{"compound": "Tl2GeBr4", "space_group": "C2/m, no. 12", "method": "r2SCAN+rVV10", "electron effective mass for density of states calculations [mₑ]": 0.32, "effective DOS N_c (T = 300 K) [per cm³]": 4.5e+18, "CB1–CB2 separation [eV]": 1.04, "hole effective mass [mₑ]": 0.51, "effective hole mass for density of states calculations [mₑ]": 0.75, "N_v at 300 K [per cm³]": 1.6e+19}
{"compound": "FeNi3", "space_group": "Imm2", "method": "DFT-r2SCAN", "minimum Fe–Ni interatomic distance [Å]": 2.48, "nearest-neighbour Ni–Ni distance [Å]": 2.48}
{"compound": "TiTa6Mo2", "space_group": "C2/m", "method": "DFT-r2SCAN", "elastic constant C44 [GPa]": 54.4, "elastic constant C55 [GPa]": 74.5, "elastic constant C66 [GPa]": 70.4, "elastic constant C15 [GPa]": 1.9, "elastic constant C25 [GPa]": -0.8, "elastic constant C35 [GPa]": -6.5}
{"compound": "Y3Pd4Zn2", "space_group": "C2/m", "method": "DFT-r2SCAN", "mean atomic volume [A^3/atom]": 19.9}
{"compound": "B2TeO5", "space_group": "C2/c, no. 15", "method": "r2SCAN+rVV10", "elastic constant C44 [GPa]": 29.0, "elastic constant C55 [GPa]": 16.7, "elastic constant C66 [GPa]": 14.2, "elastic constant C15 [GPa]": 3.8, "elastic constant C25 [GPa]": 2.9, "elastic constant C35 [GPa]": 3.3}
{"compound": "bismuth oxide (BiO2)", "space_group": "Pnna, no. 52", "method": "DFT-r2SCAN", "⟨V_Bader⟩(Bi) [Å3]": 16.2, "⟨V_Bader⟩(O) [Å3]": 14.2}
{"compound": "Sr2Pt2Zn intermetallic", "space_group": "Immm, no. 71", "method": "DFT-r2SCAN", "free-carrier plasma energy without interband screening [eV]": 4.76, "lowest bare plasma energy over all polarisations [eV]": 3.70, "lowest-energy plasmon [eV]": 7.31, "quasi-static Q_LSPR (−ε_1/ε_2) at 633 nm": 0.09, "α_s (opaque sample) [%]": 47, "light transmittance τ_v of a 10 nm layer [%]": 40}
{"compound": "CrP5O15", "space_group": "Pc, no. 7", "method": "r2SCAN+U+rVV10", "electron effective mass parallel to the layers [mₑ]": 23, "electron effective mass for density of states calculations [mₑ]": 10, "effective DOS N_c (T = 300 K) [per cm³]": 8.3e+20, "energy separation to the next conduction band of the same spin [eV]": 0.00, "hole effective mass [mₑ]": 7.4, "in-plane effective mass of holes [mₑ]": 4.9}
{"compound": "Sr4LaTe5", "space_group": "I4/mmm", "method": "r2SCAN+rVV10", "bulk resistivity times mean free path along the axis where the product is largest [×10⁻¹⁶ Ω m²]": 409}
{"compound": "neodymium platinum antimonide (Nd3Pt7Sb4)", "space_group": "C2/m, no. 12", "method": "DFT-r2SCAN", "average interband ε₂ between 800 and 2500 nm": 27}
{"compound": "SrCu2GeS4", "space_group": "I-42m, no. 121", "method": "DFT-r2SCAN", "theoretical E_gap [eV]": 1.13, "experiment": "SrCu2GeS4 (trigonal): band gap 2.8 eV"}
{"compound": "rubidium cerium bismuth sulfide (Rb4Ce3BiS8)", "space_group": "R-3m, no. 166", "method": "r2SCAN+rVV10", "mean atomic volume [A^3/atom]": 29.3}